Calculated properties

Cr3AlB4 in Pmmm by r²SCAN (remark: the magnetic order is undecided) -> maximum local moment m_max 1.53 μ_B, μ0M 0.00 T, magnitude of the spin polarisation of the Fermi-level density of states 0.0 %, lowest energy among non-FM spin configurations, referenced to FM -1 meV per magnetic atom
ZnAl2S4 in Fd-3m by r2SCANh -> heat of formation -1.24 eV atom⁻¹